First-principles data

In experiments on Co2MnGa (Fm-3m), the saturation moment per atom is 1 μB (cubic Heusler). When Heusler Co₂MnGa is calculated with rSCAN, the net spin moment is 1.11 μB/atom.
When ZrFe₆Si₆ (P6/mmm) is calculated with DFT (PBE) (remark: doubtful), the net spin moment is 0.00 μB/atom.
We ran PBE+U on GdMn₄In₈ (I4/mmm) and found that its net spin moment is 0.39 μB/atom.
We ran HSE06 hybrid DFT on Sr₂GaMnO₅F (Pmmm) (applied [100]–[001] shear of +4.5%) (remark: not the ground state) and found that its net spin moment is 0.30 μB/atom.
We ran DFT (PBEsol) on MnVN₂Br₂ (P6̄m2) and found that its net spin moment is 0.90 μB/atom.
When chromium(II) iodide (CrI₂) (P2₁) ((010) biaxial strain, ε = +3%) is calculated with PBE+D3(BJ), the net spin moment is 0.00 μB/atom.
When Co₃Cu₄ (R3̄m) ((0001) biaxial strain, ε = +1%) is calculated with DFT (PBEsol), the net spin moment is 0.67 μB/atom.
When a sheet of CoPd5Br2 is calculated with WC, the net spin moment is 0.53 μB/atom.
We ran DFT (PBEsol) on ordered CuMnAs₀.₅Sb₀.₅ (P4mm) ([001] axis strained uniaxially by -2.4%) (remark: not the ground state) and found that its net spin moment is 1.22 μB/atom.
We ran r2SCAN meta-GGA on Sr₂Mn₂O₅ (Pbam) ((010) biaxial strain, ε = +1.5%) (remark: not the ground state) and found that its net spin moment is 0.89 μB/atom.
When Co₄Ag₃Al₇ (P3m1) is calculated with DFT (PBE), the net spin moment is 0.23 μB/atom.
When Bi₂RuFeO₆ (R3) is calculated with DFT (PBE), the net spin moment is 0.37 μB/atom.
When Co₃Pd₂Ni₂ (R3m) is calculated with r2SCAN meta-GGA, the net spin moment is 1.14 μB/atom.
When LuSmIn₂ (Fm3̄m) is calculated with DFT (PBE) (remark: not the ground state), the net spin moment is 1.50 μB/atom.
When CoCuAl2 (P4/mmm) is calculated with SCAN, the net spin moment is 0.15 μB/atom.
When CuInCr₄S₈ (F4̄3m) is calculated with DFT (PBE), the net spin moment is 0.86 μB/atom.